Formula  Symmetry  System  Method  Remark  Result
Er2Pt2In  P4/mbm  -  DFT (PBEsol)  -  magnetic moment 1.0 μB/atom
LaRhPtSi2  P4/nmm  -  SevenNet-l3i5 (machine-learned potential)  -  lowest optical phonon at the zone centre (negative if imaginary) 66.01 cm⁻¹
GaSbO4  Pnc2  -  DFT-LDA  doubtful: it includes the strain energy of another functional's geometry  formation energy -1.9 eV/atom
NbW₄Mo₅  P4/mmm  -1% uniaxial strain parallel to [001]  r2SCAN meta-GGA  -  volume 16 Å³/atom
ZrTiGeSi₃  C2  +3.6% uniaxial strain parallel to [001]  AM05  -  density of states within about 0.2 eV of the Fermi level 0.380 states/eV per atom
Rb₂LiAsF₆  Fm3̄m  -  HSE06 hybrid DFT  -  theoretical band gap 6.0 eV
Ir3Fe3Ni  Cmcm  -  DFT (PBEsol)  -  volume 12 Å³/atom
Hf₂RuPdAs₂  I4̄2d  -  GW (G0W0@r²SCAN)  -  theoretical smallest direct gap 0.716 eV
UAgGa  P6₃/mmc  -  r2SCAN meta-GGA  -  density of states within about 0.2 eV of the Fermi level 0.691 states/eV per atom; spin polarisation near the Fermi level 43.94 %; largest spin moment on one atom 2.933 μB
KScHfTiO₆  F4̄3m  -  DFT (PBEsol)  -  electron effective mass 0.69 m_e
Ni₈Sb₂P  C2/m  -  DFT (PBEsol)  doubtful: it relaxed to a cell whose proportions differ from the given one's by over 8%  elastic Debye temperature 367.6 K
Al₂BN₂Sb  P3m1  -  MACE-MPA-0 (machine-learned potential)  -  lowest optical phonon at the zone centre (negative if imaginary) -184.9 cm⁻¹
Pb₂CdSnTe₄  Cmme  -  AM05  doubtful: it includes the strain energy of another functional's geometry  formation energy -0.3 eV/atom
Sn₅C₂Si₃  Imm2  -  DFT (PBEsol)  -  theoretical band gap 0.0 eV
NiAu₄Cu₃  Pmmm  -  DFT (PBEsol)  without LO-TO splitting  highest zone-center phonon 214 cm-1
BaPtSi₃  I4mm  (001)-plane biaxial strain: -4.5%, cell clamped out of plane  r2SCAN meta-GGA  -  mean distance to the nearest neighbour 2.578 Å; shortest distance from Pt to its first shell of neighbours 2.401 Å; longest distance from Pt to its first shell of neighbours 2.525 Å
Hf4S2Se5Te  P3m1  -  HSE06+D3(BJ)  -  theoretical band gap 0.0 eV
MgCePt₂P₂  P3̄m1  -  r²SCAN+rVV10  -  density of states within about 0.2 eV of the Fermi level 1.035 states/eV per atom
Ba₂UNiO₆  Fm3̄m  -  DFT (PBEsol)  -  volume 14 Å³/atom
rutile VO2  P42/mnm  +3% shear strain between [001] and [100]  PBEsol+U  doubtful: the cells may be in different spin or electronic states, so their differences needn't come from the stated change  largest spin moment on one atom 0.924 μB; energy relative to the unstrained cell -12.78 meV/atom
InAl₃S₄  P6₃mc  -  rev-vdW-DF2  -  electron effective mass 0.56 m_e
LaNb₂Al₄  I4/mmm  -  r2SCAN meta-GGA  -  formation energy -0.4 eV/atom
Y₅NiSe₄  I4/m  +1.6% (001) biaxial strain  PBEsol+DMFT  -  theoretical band gap 0.0 eV
V₄O₉  Pnma  +0.5% uniaxial strain parallel to [010]  r2SCAN meta-GGA  -  longest distance from O to its first shell of neighbours 2.012 Å; mean transverse strain -0.311 %